Calculations on Li substituting for Ga (site 3 of 3) in Y2Au3Ga4Al (C222) (1 in 12) with SevenNet-0 (machine-learned potential) yield a substitutional energy of 0.19 eV.
Calculations on a tungsten dopant on a selenium site (site 1 of 2) in γ-GaSe (site fraction 1/14) with rVV10 yield a substitutional energy of 5.74 eV.
Calculations on Rh substituting for Nb in β-Nb2C (P-31m) (1 in 18) with SevenNet-l3i5 (machine-learned potential) yield a substitutional energy of 1.19 eV.
Calculations on a cobalt dopant on a palladium site (next to 8 Pd and 4 Ti) in ScTiPd6 (P4/mmm) (site fraction 1/24) with BEEF-vdW (remark: doubtful: it includes the strain energy of another functional's geometry) yield a substitutional energy of 0.79 eV.